When Pr₂C₃N₆ (C2/m) is calculated with DFT (r2SCAN) (remark: 4f moments left out), the net magnetic moment is 0.00 μB/atom.
When TcIn₇Ag₈Te₈Se₈ (C2) is calculated with r2SCAN+rVV10, the net magnetic moment is 0.00 μB/atom.